Simulation summary

At the r²SCAN+rVV10 shifted to the HSE06 gap level, C₁₅H₁₂ClNO₂ in C2, No. 5 shows a refractive index at long wavelengths of 1.76, an electronic permittivity of 3.11, a refractive index at 589 nm of 1.81, a birefringence at long wavelengths of 0.159, a birefringence at 589 nm of 0.177 and a Abbe number of 24. According to r2SCAN, Ni3PS in P21/m has a reflectance (450 nm) of 42 %, a reflectance (550 nm) of 49 %, a reflectance (633 nm) of 53 % and a reflectance (650 nm) of 54 %. At the HSE06 level, magnesium manganese telluride (Mg₃MnTe₄) in P4̄m2, No. 115 shows a theoretical band gap of 3.34 eV. At the r2SCAN level, the Sr-La-Mg-Co compound SrLaMg₂Co in P4/mmm, No. 123 shows a states at the Fermi level per eV per atom of its element (Sr 4d) of 0.60, a states at the Fermi level per eV per atom of its element (La 5d) of 0.60, a states at the Fermi level per eV per atom of its element (La 4f) of 0.10 and a states at the Fermi level per eV per atom of its element (Co 3d) of 0.42.